Compound & Space group & System & Method & Remark & Highest optical phonon frequency at Γ [cm^-1] \\
\hline
strontium hafnium oxide SrHfO$_3$ & Cmcm & +3% biaxial strain in the (001) plane & PBEsol & without LO-TO splitting & 726 \\
cadmium zinc indium oxide CdZnIn$_4$O$_8$ & R3m & - & r²SCAN & without LO-TO splitting & 634 \\